First-principles data

RPBE//rev-vdW-DF2 predicts that N₂H₄* → NH₂NH* + H* on Cp-precovered Ru(0001) (1.9 Cp/nm²) (A = 1.59 nm²) (remark: any barrier to entering the layer is left out) has an apparent activation energy relative to the gas-phase reactant of 0.62 eV.

rev-vdW-DF2 gives Si₂H₆* → SiH₃SiH₂* + H* on Mo(110) already carrying 8.0 × 10¹⁴ O adatoms/cm² (A = 1.12 nm²) (remark: this method missed its lab check on clean surfaces' barriers; the layer rearranges into a higher form than its reference, and a lower one may exist) an apparent activation energy relative to the gas-phase reactant of -2.29 eV.